Calculations on monolayer WSe₂/RhTe₂ with r²SCAN+rVV10 yield a unrelaxed work of separation of 0.318 J/m², a spacing of 3.441 Å, a work function of the contact of 5.179 eV and a change of vacuum level on adding the sheet of -0.425 eV.

Calculations on the fcc Ni(111)/hexagonal CdSe(10-10) interface with r²SCAN+rVV10 yield a shortest distance across of 2.40 Å and an interface dipole of 0.24 eV.